| compound | space group | system | functional | remark | result |
|---|---|---|---|---|---|
| Pb2ZrSnO6 | P4/mmm | at 16 GPa | TPSS | - | directionally averaged hole effective mass (harmonic mean) 0.446 m₀ |
| monoclinic InGa4AlN6 | No. 8 | - | SevenNet-l3i5 (machine-learned potential) | without LO-TO splitting | ω_max(Γ) 658 cm-1 |
| CaPbPI | Pmm2 | - | PBE+D3(BJ) | - | V/N 39.8 A^3/atom |
| YScAlN3 | P3m1 | +1.2% uniaxial strain along [1-100] | LDA | - | calculated smallest valence-to-conduction band gap at the same k-point 1.304 eV |
| trigonal Hf3Ta2Se8Te2 | No. 156 | - | r2SCAN+D3(BJ) | - | a-axis lattice constant 3.676 Å; c 31.79 Å; density ρ 7.966 g/cm^3; average nearest-neighbour interatomic distance 2.661 Å; shortest Ta–X distance (X in the first shell) 2.628 Å; first-shell Ta bond distance (max.) 2.629 Å |
| orthorhombic ZnSnO2 | No. 74 | - | PBE+D3(BJ) | - | electron effective mass 0.24 m₀ |
| PtPd2Ni3Si3 | Amm2 | +1.6% biaxial strain in the (010) plane, other dimensions held | GGA-PBE | - | DOS within ~0.2 eV of EF 0.266 states/eV per atom; total energy per atom referenced to zero strain 7.849 meV per atom; average in-plane normal stress (+ tensile, − compressive) 5.986 GPa |
| monoclinic Se3Cl2 | No. 14 | [100] axis strained uniaxially by -1.2% | PBE+D3(BJ) | - | calculated smallest valence-to-conduction band gap at the same k-point 1.612 eV |